Computed values

## Mg2SiO4 (magnesium orthosilicate) in Imma
r2SCAN meta-GGA results
formation energy: -2.92 eV/atom
experimental value: Mg2SiO4 (Pnma): formation enthalpy -2174 kJ/mol (298 K)

## Y3Ge2 in R-3m
HSE06+D3(BJ) results
computed band gap: 0.00 eV